Calculated properties

r²SCAN run on K₂ZnH₄ (potassium tetrahydridozincate) (Pnma) finished: magnetic moment = 0.00 μB/atom
HSE06 run on W₁₁TeO₃₆ (P4mm) finished: magnetic moment = 0.00 μB/atom
r²SCAN run on RhTe₂ (rhodium ditelluride) (Pa3̄) finished: magnetic moment = 0.00 μB/atom
r2SCAN+D4 run on GeSb₄Se₄ (P3̄m1) finished: magnetic moment = 0.00 μB/atom
r2SCAN+rVV10 run on BiAsS₃ (Pnma) finished: magnetic moment = 0.00 μB/atom
r2SCAN+U run on alpha-Sr₂CrO₄ finished: magnetic moment = 0.00 μB/atom
r2SCAN+U run on Ni₁₆CoSi₇O₃₂ (P4̄3m) (remark: the magnetic order is undecided) finished: magnetic moment = 0.20 μB/atom
r2SCAN+U run on PtTiCl6 (I4122) finished: magnetic moment = 0.00 μB/atom
r²SCAN run on MgV₆Cu₇ (C2/m) finished: magnetic moment = 0.00 μB/atom
r²SCAN run on NiSi (nickel monosilicide) (Immm) finished: magnetic moment = 0.00 μB/atom
r2SCAN+rVV10 run on CdHSF (P6₃mc) finished: magnetic moment = 0.00 μB/atom
r2SCAN+rVV10 run on SrPb₂S₃ (Immm) finished: magnetic moment = 0.00 μB/atom
HSE06 run on chalcopyrite CdSiAs2 (I-42d) finished: magnetic moment = 0.00 μB/atom
r²SCAN run on W₂ReSi (P4/nmm) finished: magnetic moment = 0.00 μB/atom
HSEsol run on MgZn₂Te₃ (Cc) finished: magnetic moment = 0.00 μB/atom
r2SCAN+rVV10 run on NaBa₂BiTe (P4/nmm) finished: magnetic moment = 0.00 μB/atom